EtNH2 adsorbed on Si(100)-(2×1), with one H on each dimer atom (coverage 0.85 per nm², intact) was studied in r2SCAN+rVV10, where its shortest non-bonded adsorbate H to surface H distance equals 2.20 Å. H₂O(ads) on diamond(111) with one C–H bond per topmost C atom (coverage 1.14 per nm², intact) was studied in r2SCAN+rVV10, where its shortest non-bonded adsorbate H to surface H distance equals 2.05 Å and its largest Δr(O–H) upon adsorption equals 0.003 Å. MeNH2 adsorbed on TiN(111), with a full layer of NH in the places of the next N (coverage 1.08 per nm², intact) was studied in r2SCAN+rVV10 (remark: an idealized termination), where its shortest non-bonded adsorbate H to surface H distance equals 1.98 Å, its largest Δr(C–H) upon adsorption equals 0.011 Å, its largest Δr(N–H) upon adsorption equals 0.004 Å and its largest Δr(C–N) upon adsorption equals -0.001 Å. Within r2SCAN+rVV10, NMe3 adsorbed on Si0.5Ge0.5(100)-(2×1), with one H on each dimer atom (coverage 0.82 per nm², intact) (remark: one random arrangement of the alloy) is found to have a shortest non-bonded adsorbate H to surface H distance of 2.26 Å and a largest Δr(C–H) upon adsorption of 0.014 Å.